Calculated properties

formula; system; theory; remark; result
silicon; Ga_Si-Ga_Si, charge -1, spin 1/2, about D3d symmetry, nucleus: Si with 4 Si at 2.35 to 2.36 Å, 7.61 Å from the atom with the most spin, mean of 6 alike; r²SCAN on HSE06 geometries; -; atomic spin population (Voronoi partitioning) 0.007 electrons
4H-silicon carbide; Si_i defect, 4H polytype, charge -1, spin 1/2, about C1 symmetry, nucleus: Si with 4 C at 1.88 to 1.92 Å, 2.91 Å from the atom with the most spin; hybrid DFT (HSE06); this charge is never the stable one; "atomic spin population (Voronoi partitioning) 0.047 electrons; p-projected spin magnetization within the atom's PAW sphere 0.001 electrons; d contribution to the site's PAW-sphere spin magnetisation 0.010 electrons"